{"formula": "Sr3Y(BO3)3", "sg": "R-3", "case": "phosphorus interstitial (P_i)", "xc": "r²SCAN", "relaxation volume of one P interstitial [Å3]": 35.8, "net spin moment change of the simulation cell after inserting one phosphorus atom [Bohr magnetons]": 1}
{"formula": "ZnGaAsS", "sg": "R3m", "xc": "r2SCAN+rVV10", "volume per atom [Å3/atom]": 21.0}